First-principles data

With GGA-PBE, we obtain for InGaAl₂N₄ (Pm, No. 6) (2:2 superlattice) a mean distance from Ga to its 4 nearest neighbours of 2.001 Å and a mean distance from In to its 4 nearest neighbours of 2.125 Å.
Calculations on Ga₂AlBP₄ (Pm, No. 6) with GGA-PBE yield a mean distance from Ga to its 4 nearest neighbours of 2.364 Å.
Calculations on Ga₂Al₂AsP₂Sb (Pm, No. 6) with GGA-PBEsol yield a mean distance from Ga to its 4 nearest neighbours of 2.460 Å.
Calculations on Ga₃PAsSb (Cm, No. 8) with GGA-PBEsol yield a mean distance from Ga to its 4 nearest neighbours of 2.486 Å.
Calculations on Al₃Ga₃P₂As₂Sb₂ (Pc, No. 7) (2:2 superlattice) with GGA-PBEsol yield a mean distance from Ga to its 4 nearest neighbours of 2.493 Å and a mean distance from Al to its 4 nearest neighbours of 2.500 Å.
Calculations on AlGaAsSb (Pm, No. 6) (1:1 superlattice) with GGA-PBE yield a mean distance from Ga to its 4 nearest neighbours of 2.599 Å and a mean distance from Al to its 4 nearest neighbours of 2.593 Å.
With GGA-PBE, we obtain for In₂AlGaP₂As₂ (Pm, No. 6) (3:3 superlattice) a mean distance from Ga to its 4 nearest neighbours of 2.487 Å and a mean distance from Al to its 4 nearest neighbours of 2.474 Å.